PBEsol on HSE06 geometries predicts that the W$_{Hf}$–Mg$_{Hf}$ center in ordered Hf$_{0.5}$Zr$_{0.5}$O$_{2}$ (Pc) (polar orthorhombic phase, Hf and Zr in alternate (001) planes, charge -1, spin 1/2, about C1 symmetry, nucleus: O with 2 Zr at 2.13 to 2.22 Å, 1 W at 2.15 Å and 1 Mg at 2.16 Å, 2.15 Å from the atom with the most spin) (remark: the sign means little, as η is near 1) has a quadrupole coupling eQVzz/h of ¹⁷O of -1.58 MHz.
LAK on r²SCAN geometries gives a Ga atom (bonded to 6 O; to 5 O without the defect; 4.00 Å from the defect) at an O vacancy holding two H (charge 0; as two H on metals; the missing O was bonded to 3 Ga; nearest metals Ga at 1.6 Å, Ga at 2.1 Å, Ga at 2.4 Å, In at 3.3 Å and Ga at 3.4 Å) in amorphous In-Ga oxide (In:Ga = 1:1) (remark: such values missed their lab check; a learned potential made the glass; includes a lasting rearrangement of the glass) a quadrupole coupling C_Q of ⁷¹Ga of -25.8 MHz.
r²SCAN+rVV10 gives diffusion of the interstitial H along the coincidence interface of Pnma NiSi(010) with two sheets of graphene (4:21 surface unit cell match, twist angle 12.6°, graphene strain 2.4% and 1%) (remark: the same calculation in r2SCAN missed its lab check; an idealized interface) a migration barrier (along [100]) of 0.79 eV, a migration barrier (along [00-1]) of 0.79 eV, a migration barrier in the easiest direction minus the bulk's of 0.51 eV and a migration barrier in the easiest direction minus the bulk's, plus the segregation energy of -1.08 eV.
rev-vdW-DF2 gives the bond scission of adsorbed POF$_{3}$ that gives PF$_{3}$* and O* on rhodium (100) (remark: this method missed its lab check) an activation barrier from the adsorbed reactant of 0.15 eV and an energy of the transition state relative to the gas-phase reactant of -0.68 eV.
HSE06 gives the F$_{N}$–Al$_{Ga}$ center in GaN (charge +1, spin 1/2, about Cs symmetry, nucleus: Al with 1 F at 1.81 Å and 3 N at 1.85 to 1.86 Å, part of the defect, 3.56 Å from the atom with the most spin) (remark: this charge is never the stable one; the isotropic part lacks core polarization) an isotropic ²⁷Al hyperfine coupling a of 1.42 MHz and an axial ²⁷Al hyperfine coupling b (A∥ = a + 2b) of 1.47 MHz.
PBEsol gives Au replacing Cu at the Σ5 [001](210) symmetrical tilt boundary of fcc Cu (0 K tensile test normal to the GB at fixed cross section, one Au solute per 0.14 nm² of GB, bicrystal model with 30 sites, 3.6 Å smallest width and 12 Å GB spacing, elongation relative to the clean bicrystal, tension positive) a normal stress (at 18% strain) of 19.3 GPa, a normal stress (at 21% strain) of 20.6 GPa and a normal stress (at 24% strain) of 21.0 GPa.
rev-vdW-DF2 gives SiH(CH$_{3}$)$_{3}$* → Si(CH$_{3}$)$_{3}$* + H* on Ir(111) already carrying 7.8 × 10¹⁴ Cl adatoms/cm² (A = 1.03 nm²) (remark: this method missed its lab check on clean surfaces' barriers; the search may have missed a lower arrangement of the layer; any barrier to entering the layer is left out) an energy of the transition state relative to the gas-phase reactant of 0.05 eV.
harmonic transition-state theory on r²SCAN+rVV10//rev-vdW-DF2 predicts that SiFN(CH$_{3}$)$_{2}$* → SiN(CH$_{3}$)$_{2}$* + F* on the Mo/Si-terminated (110) surface of tetragonal MoSi$_{2}$ (remark: the same calculation in rev-vdW-DF2 missed its lab check on barriers) has a log10 of the forward rate constant in s⁻¹ (200 °C) of 2.6, a log10 of the forward rate constant in s⁻¹ (300 °C) of 4.3, a log10 of the forward rate constant in s⁻¹ (400 °C) of 5.6 and a log10 of the backward rate constant in s⁻¹ (300 °C, per site at unit coverages) of 10.0.
r2SCAN gives the recoil ejection of Si from the surface of β-Si$_{3}$N$_{4}$(10-10), initially bare, with 2 N replaced by 3 O at 3.0 per nm² (kick along the outward normal to Si, 2 Si-N and 2 Si-O bonds to the surface, 0.88 Å below the highest atom, 1.32 nm² cell at 0 K) (remark: not checked against measurements) a frozen-atom removal energy (to take neutral Si far away with every atom frozen) of 17.02 eV.
r2SCAN predicts that a Zn atom (neighbours O at 1.96, 2.01, 2.02 and 2.03 Å; nearest metal Zn at 2.80 Å; 1.61 Å from the defect) at an O vacancy (charge +2; the missing O was bonded to 2 Ga and 1 Zn; nearest metals Zn at 1.6 Å, Ga at 2.2 Å, Ga at 2.6 Å, Zn at 3.2 Å and Ga at 3.3 Å) in gallium zinc oxide (amorphous, 1 Ga per 1 Zn) (remark: such values missed their lab check; a learned potential made the glass; includes a lasting rearrangement of the glass) has a quadrupole coupling C_Q of ⁶⁷Zn of -16.4 MHz and a field-gradient asymmetry η of 0.55.
PBE0-D3(BJ)/SMD//B3LYP-D4 predicts that the aqueous cleavage of the Si-N bond of Si(OH)3-NHSiH3 (a cluster model of silicon nitride) by OH⁻ (4 further explicit waters, etchant at 1 mol/L, associative path) (remark: this method missed its lab check) has a Gibbs energy of the reactant complex relative to the separated reactants (25 °C) of -21.2 kJ/mol, a Gibbs energy of the first transition state relative to the separated reactants (Si-O forms and H transfer, 25 °C) of 43.2 kJ/mol, a Gibbs energy of the first intermediate relative to the separated reactants (adduct, 25 °C) of 17.0 kJ/mol, a Gibbs energy of the second transition state relative to the separated reactants (H transfer, 25 °C) of 42.8 kJ/mol, a Gibbs energy of the second intermediate relative to the separated reactants (adduct, 25 °C) of 29.8 kJ/mol and a Gibbs energy of the product complex relative to the separated reactants (25 °C) of -46.8 kJ/mol.
r²SCAN on HSE06 geometries predicts that the Vac$_{O}$–Nb$_{Zr}$ center in monoclinic ZrO$_{2}$ (charge -1, spin 1, on the O site with 4 Zr at a mean 2.21 Å, about C1 symmetry, nucleus: O with 3 Zr at 2.14 to 2.23 Å and 1 Nb at 2.25 Å, 2.25 Å from the atom with the most spin) (remark: in a test radical the isotropic part was over 25% off the all-electron value) has an isotropic ¹⁷O hyperfine coupling a of -1.70 MHz and an axial ¹⁷O hyperfine coupling b (A∥ = a + 2b) of 1.22 MHz.
HISS gives O interstitial in amorphous In-Ga-Zn-O (In:Ga:Zn = 2:3:1) (site whose q = 0 relaxed structure is a peroxide, cation distances 2.09 Å (Ga), 2.26 Å (In) and 2.42 Å (In) for one O, 2.18 and 2.28 Å (both In) for the other, n-type limit with E$_{F}$ at the CBM, ½O$_{2}$ reservoir) (remark: a learned potential made the glass; not checked against measurements, and a related check on crystals missed; one site in one model) a formation energy (charge 0) of 0.90 eV.
r²SCAN molecular dynamics gives the recoil ejection of C from the surface of free sheet of graphene (kick along the outward normal to the C atom, which has 3 C-C bonds to the surface and is outermost, 3.91 nm² cell at 0 K, one trajectory after a recoil of 21.82 eV) a kinetic energy of the C along the normal (at 2.92 fs) of 19.66 eV, a kinetic energy of the C along the normal (at 6.14 fs) of 14.43 eV, a kinetic energy of the C along the normal (at 9.32 fs) of 10.02 eV, a kinetic energy of the C along the normal (at 14.07 fs) of 5.85 eV, a kinetic energy of the C along the normal (at 20.46 fs) of 3.21 eV and a kinetic energy of the C along the normal (at 27.24 fs) of 2.22 eV.
collision-limit rate theory on ωB97M-V//ωB97X-D3(BJ) gives the gas-phase protolysis InCl3 + (CH3)2NNH2 → In(CH3N(CH3)NH)Cl2 + HCl (remark: this method missed its lab check on rates; no saddle was found, and the real rate may be far lower; the pair may be trapped as a complex) a log10 of an upper bound on the reaction probability per collision (100 °C, high-pressure limit) of -12.3, a log10 of an upper bound on the reaction probability per collision (200 °C, high-pressure limit) of -9.9, a log10 of an upper bound on the reaction probability per collision (300 °C, high-pressure limit) of -8.4 and a log10 of an upper bound on the reaction probability per collision (400 °C, high-pressure limit) of -7.3.
r²SCAN+rVV10 predicts that a substrate-free ultrathin film of anatase-type TiO$_{2}$ (parent space group I41/amd, (101) orientation, 6 cation layers) ((2×1) surface supercell, unpassivated, 1 Mg_Ti + 1 V_O per 39 Å², dopants in the central layers) (remark: not checked against measurements) has a mean effective coordination number of Mg of 5.0, a mean bond length of Mg of 2.021 Å, a mean Bader charge of Mg of 1.70 e, a shortest distance from Mg to O vacancy of 3.79 Å and a mean change in the bond vectors far from the dopants of 0.01 Å.